Calculated properties

- C9H21Bi (Pc): r2SCAN+rVV10 occupation n_2p per C atom 3.3, centroid of the occupied C 2p PDOS (E_VBM = 0) -4.80 eV, occupation n_6s per Bi atom 1.7, centroid of the occupied Bi 6s PDOS (E_VBM = 0) -8.76 eV, occupation n_6p per Bi atom 2.7, centroid of the occupied Bi 6p PDOS (E_VBM = 0) -1.06 eV
- ZnZrF6 (Fm-3m): DFT-r2SCAN occupation n_3d per Zn atom 10, centroid of the occupied Zn 3d PDOS (E_VBM = 0) -2.11 eV, occupation n_4d per Zr atom 1.5, centroid of the occupied Zr 4d PDOS (E_VBM = 0) -3.07 eV, occupation n_2p per F atom 5.6, centroid of the occupied F 2p PDOS (E_VBM = 0) -2.14 eV
- YMg₃Pd₁₂ (P4/mmm): DFT-r2SCAN occupation n_4d per Y atom 2.0, yttrium 4d band centre (filled states only, Fermi level at zero) -2.83 eV, occupation n_4d per Pd atom 9.4, palladium 4d band centre (filled states only, Fermi level at zero) -2.55 eV
- C6H11Cl2N3O10 (P-1): r2SCAN+rVV10 occupation n_2p per N atom 3.6, centroid of the occupied N 2p PDOS (E_VBM = 0) -6.40 eV, occupation n_3p per Cl atom 1.4, centroid of the occupied Cl 3p PDOS (E_VBM = 0) -7.15 eV
- CaMg₁₄Zr (P4/mmm): DFT-r2SCAN occupation n_4d per Zr atom 4.0, zirconium 4d band centre (filled states only, Fermi level at zero) -1.11 eV
- TlLaSe₂ (P6₃/mmc): r2SCAN+rVV10 occupation n_4p per Se atom 4.6, centroid of the occupied Se 4p PDOS (E_VBM = 0) -1.93 eV
- C16H20FeLiN (P-1): r2SCAN+rVV10 occupation n_3d per Fe atom 6.7, centroid of the occupied Fe 3d PDOS (E_VBM = 0) -0.74 eV, occupation n_2p per C atom 2.9, centroid of the occupied C 2p PDOS (E_VBM = 0) -5.52 eV, occupation n_2p per N atom 3.3, centroid of the occupied N 2p PDOS (E_VBM = 0) -4.92 eV
- Ba3Zn (Cmcm): r2SCAN+rVV10 occupation n_5p per Ba atom 6.0, barium 5p band centre (filled states only, Fermi level at zero) -14.51 eV, occupation n_3d per Zn atom 10, zinc 3d band centre (filled states only, Fermi level at zero) -7.20 eV
- Mg₂Rh₅B₂Sb (P4/mbm): DFT-r2SCAN occupation n_5p per Sb atom 3.3, antimony 5p band centre (filled states only, Fermi level at zero) -5.19 eV
- K₃CaNi₂F₉ (P3̄m1): r2SCAN+U occupation n_3p per K atom 6.0, centroid of the occupied K 3p PDOS (E_VBM = 0) -10.85 eV, occupation n_3d per Ni atom 8.1, centroid of the occupied Ni 3d PDOS (E_VBM = 0) -1.34 eV, occupation n_2p per F atom 5.8, centroid of the occupied F 2p PDOS (E_VBM = 0) -2.44 eV
- Ba2Au4In2Ga (I4/mmm): DFT-r2SCAN occupation n_5p per Ba atom 6.0, barium 5p band centre (filled states only, Fermi level at zero) -14.01 eV, occupation n_5d per Au atom 9.7, gold 5d band centre (filled states only, Fermi level at zero) -4.67 eV, occupation n_5s per In atom 1.5, indium 5s band centre (filled states only, Fermi level at zero) -5.24 eV
- Ac₂AsH₂Cl (P3̄m1): DFT-r2SCAN occupation n_4p per As atom 3.8, centroid of the occupied As 4p PDOS (E_VBM = 0) -0.68 eV, occupation n_1s per H atom 1.1, centroid of the occupied H 1s PDOS (E_VBM = 0) -2.32 eV, occupation n_3p per Cl atom 5.3, centroid of the occupied Cl 3p PDOS (E_VBM = 0) -4.84 eV
- MgGa₁₄Sn (Amm2): DFT-r2SCAN occupation n_5p per Sn atom 2.5, tin 5p band centre (filled states only, Fermi level at zero) -3.25 eV
- NiFe₂I₆Br₂ (P3̄): r2SCAN+U+rVV10 occupation n_4p per Br atom 5.4, centroid of the occupied Br 4p PDOS (E_VBM = 0) -1.73 eV
- C₁₁H₁₅N₃O₃S (P1̄): r2SCAN+rVV10 occupation n_2p per N atom 3.4, centroid of the occupied N 2p PDOS (E_VBM = 0) -4.69 eV, occupation n_3p per S atom 1.5, centroid of the occupied S 3p PDOS (E_VBM = 0) -7.61 eV
- La₂MgMnO₆ (R3̄): r2SCAN+U occupation n_2p per O atom 5.0, centroid of the occupied O 2p PDOS (E_VBM = 0) -1.96 eV
- RhTe₆Cl₃ (R3̄c): r2SCAN+rVV10 occupation n_3p per Cl atom 5.5, centroid of the occupied Cl 3p PDOS (E_VBM = 0) -2.70 eV
- Sc₄Ir₂PdZn (R3̄m): DFT-r2SCAN occupation n_3d per Zn atom 9.9, zinc 3d band centre (filled states only, Fermi level at zero) -7.66 eV
- Zr2P (Cmmm): DFT-r2SCAN occupation n_4d per Zr atom 3.1, zirconium 4d band centre (filled states only, Fermi level at zero) -1.88 eV, occupation n_3p per P atom 3.7, phosphorus 3p band centre (filled states only, Fermi level at zero) -3.90 eV
- Nb₅V₂Mo₅ (C2/m): DFT-r2SCAN occupation n_4d per Nb atom 4.2, niobium 4d band centre (filled states only, Fermi level at zero) -2.05 eV, occupation n_3d per V atom 3.8, vanadium 3d band centre (filled states only, Fermi level at zero) -1.37 eV, occupation n_4d per Mo atom 5.3, molybdenum 4d band centre (filled states only, Fermi level at zero) -2.08 eV
- Y₅Pt₂In (I4/mcm): DFT-r2SCAN occupation n_5p per In atom 2.8, indium 5p band centre (filled states only, Fermi level at zero) -1.51 eV
- Na₂CaCuBr₅ (Cmc2₁): r2SCAN+rVV10 occupation n_3d per Cu atom 9.9, centroid of the occupied Cu 3d PDOS (E_VBM = 0) -0.87 eV, occupation n_4p per Br atom 5.7, centroid of the occupied Br 4p PDOS (E_VBM = 0) -3.40 eV
- La2NiCoO6 (P21/c): r2SCAN+U occupation n_3d per Co atom 6.9, centroid of the occupied Co 3d PDOS (E_VBM = 0) -3.95 eV, occupation n_2p per O atom 4.9, centroid of the occupied O 2p PDOS (E_VBM = 0) -2.82 eV
- Ca₂Cu₂Al (Immm): DFT-r2SCAN occupation n_3d per Cu atom 9.8, copper 3d band centre (filled states only, Fermi level at zero) -3.11 eV, occupation n_3p per Al atom 3.3, aluminum 3p band centre (filled states only, Fermi level at zero) -1.94 eV
- Au₄InP₁₀ (R3m): DFT-r2SCAN occupation n_3p per P atom 3.5, phosphorus 3p band centre (filled states only, Fermi level at zero) -4.52 eV
- ScHfN2 (P63/mmc): DFT-r2SCAN occupation n_3d per Sc atom 1.6, scandium 3d band centre (filled states only, Fermi level at zero) -3.61 eV, occupation n_5d per Hf atom 2.2, hafnium 5d band centre (filled states only, Fermi level at zero) -4.86 eV, occupation n_2p per N atom 4.2, nitrogen 2p band centre (filled states only, Fermi level at zero) -4.85 eV
- C12H10Cl2HgN2O4 (P-1): r2SCAN+rVV10 occupation n_2p per C atom 2.5, centroid of the occupied C 2p PDOS (E_VBM = 0) -5.52 eV, occupation n_2p per O atom 4.5, centroid of the occupied O 2p PDOS (E_VBM = 0) -4.87 eV, occupation n_3p per Cl atom 5.6, centroid of the occupied Cl 3p PDOS (E_VBM = 0) -1.41 eV
- GdLuS₃ (Cmcm): DFT-r2SCAN occupation n_3p per S atom 4.7, centroid of the occupied S 3p PDOS (E_VBM = 0) -2.45 eV
- B₄TeO₈ (C2/c): DFT-r2SCAN occupation n_2p per O atom 4.9, centroid of the occupied O 2p PDOS (E_VBM = 0) -3.61 eV
- ZrNiBC (P4/nmm): DFT-r2SCAN occupation n_2p per C atom 3.3, carbon 2p band centre (filled states only, Fermi level at zero) -4.18 eV
- Cr₃Fe₃SiAs₂ (P6̄2m): DFT-r2SCAN occupation n_3d per Cr atom 5.1, chromium 3d band centre (filled states only, Fermi level at zero) -2.12 eV, occupation n_3d per Fe atom 6.9, iron 3d band centre (filled states only, Fermi level at zero) -2.53 eV, occupation n_3p per Si atom 3.1, silicon 3p band centre (filled states only, Fermi level at zero) -4.39 eV
- C₆H₉NO₅S (P2₁): r2SCAN+rVV10 occupation n_2p per C atom 2.8, centroid of the occupied C 2p PDOS (E_VBM = 0) -4.71 eV, occupation n_1s per H atom 0.5, centroid of the occupied H 1s PDOS (E_VBM = 0) -6.84 eV, occupation n_2p per O atom 4.8, centroid of the occupied O 2p PDOS (E_VBM = 0) -4.03 eV